DFT results

CdMg6S7 [R3m] was studied in HISS, where its calculated lowest direct bandgap equals 3.939 eV and its hole conductivity effective mass (directional harmonic mean) equals 0.647 m₀.